First-principles data

r2SCAN+rVV10 run on CsAu4InS4 (P-42_1c, tetragonal) finished: magnetic moment = 0.00 μB/atom
DFT (r2SCAN) run on NaBaLaCl6 (P3, trigonal) finished: magnetic moment = 0.00 μB/atom
DFT (r2SCAN) run on SrLaH5 (Cc, monoclinic) finished: magnetic moment = 0.00 μB/atom
DFT (r2SCAN) run on Tb2MgNi2 (P4/mbm, tetragonal) (remark: 4f moments left out) finished: magnetic moment = 0.00 μB/atom
DFT (r2SCAN) run on TcCoAl4 (Cmmm, orthorhombic) finished: magnetic moment = 0.00 μB/atom
DFT (r2SCAN) run on Ca2ErCuH2 (P4mm, tetragonal) (remark: 4f moments left out) finished: magnetic moment = 0.05 μB/atom
DFT (r2SCAN) run on SrNi2As2 (I4/mmm, tetragonal) finished: magnetic moment = 0.00 μB/atom
DFT (r2SCAN) run on BaLaAl4 (P-3m1, trigonal) finished: magnetic moment = 0.00 μB/atom
r2SCAN+rVV10 run on SrGaSiH (P3m1, trigonal) finished: magnetic moment = 0.00 μB/atom
DFT (r2SCAN) run on Cu2Ga (I4/mmm) finished: magnetic moment = 0.00 μB/atom
DFT (PBEsol) run on Re47Sn (P-62m, hexagonal) finished: magnetic moment = 0.00 μB/atom
DFT (r2SCAN) run on Li2MgIr (F-43m, cubic) finished: magnetic moment = 0.00 μB/atom
r2SCAN+rVV10 run on FeAsP3 (C2/c, monoclinic) finished: magnetic moment = 0.00 μB/atom
r2SCAN+rVV10 run on LiBa2ScSi2 (P-4m2, tetragonal) finished: magnetic moment = 0.00 μB/atom
r2SCAN+D4 run on ThTeF2 (Pmma, orthorhombic) finished: magnetic moment = 0.00 μB/atom
DFT (r2SCAN) run on Cu2Zn (Immm, orthorhombic) finished: magnetic moment = 0.00 μB/atom